| Compound | Symmetry | Method | Direct absorption onset at α = 1 μm⁻¹ [eV] | Calculated E_onset − E_g [eV] | Direct absorption onset at α = 10 μm⁻¹ [eV] | α at 589 nm (direct transitions only) [per μm] | Ideal solar cell efficiency η (thickness L = 0.5 μm, direct absorption) [%] |
|---|---|---|---|---|---|---|---|
| Sr2Cu(SeO3)3 | P-1, #2 | r²SCAN shifted to the HSE06 gap | 3.76 | 0.01 | 4.39 | 0.00 | 0.3 |
| K4P2S6 | P2_1/c, #14 | r²SCAN+rVV10 shifted to the HSE06 gap | 4.27 | 0.16 | 4.63 | 0.00 | 0.0 |
| NaLiSnF6 | P-31c, #163 | r²SCAN shifted to the HSE06 gap | 8.07 | 0.14 | 8.49 | 0.00 | 0.0 |
| Cu2CoSiO5 | C2/m | r²SCAN+U shifted to the HSE06 gap | 3.53 | 0.13 | 3.59 | 0.00 | 1.2 |
| CsSnBrF2 | Cm | r²SCAN+rVV10 shifted to the HSE06 gap | 4.90 | 0.53 | 5.08 | 0.00 | 0.0 |
| ScInO2Cl2 | Pmm2, #25 | r²SCAN+rVV10 shifted to the HSE06 gap | 5.28 | 0.49 | 5.88 | 0.00 | 0.0 |
| RaBe3O4 | P-62c, #190 | r²SCAN shifted to the HSE06 gap | 6.09 | 0.84 | 6.54 | 0.00 | 0.0 |
| Ba(VO)2(HSeO3)2(SeO3)2 | P2_1/c, #14 | r²SCAN+U shifted to the HSE06 gap | 3.98 | 0.26 | 5.38 | 0.00 | 0.1 |
| Hg3ZrSe2F6 | P-3m1, #164 | r²SCAN shifted to the HSE06 gap | 4.85 | 0.40 | 4.99 | 0.00 | 0.0 |
| C11H16O2 | P2_1, #4 | r²SCAN+rVV10 shifted to the HSE06 gap | 5.37 | 0.01 | 5.57 | 0.00 | 0.0 |
| C12H12AgK5N2O22S4 | P-1, #2 | r²SCAN+rVV10 shifted to the HSE06 gap | 2.86 | 0.00 | 2.87 | 0.00 | 5.2 |
| CsCdInBr6 | P312, #149 | r²SCAN+rVV10 shifted to the HSE06 gap | 4.16 | 0.20 | 4.55 | 0.00 | 0.0 |
| C10H28ClN5O11S | C2, #5 | r²SCAN+rVV10 shifted to the HSE06 gap | 5.96 | 0.43 | 7.02 | 0.00 | 0.0 |
| NaMg3(HAsO4)2(AsO4) | C2/c | r²SCAN shifted to the HSE06 gap | 5.87 | 0.17 | 6.78 | 0.00 | 0.0 |
| C7H4O3S | P2_1/c, #14 | r²SCAN+rVV10 shifted to the HSE06 gap | 4.24 | 0.00 | 4.28 | 0.00 | 0.0 |
| beta-GaBr2 | - | r²SCAN+rVV10 shifted to the HSE06 gap | 4.32 | 0.19 | 4.47 | 0.00 | 0.0 |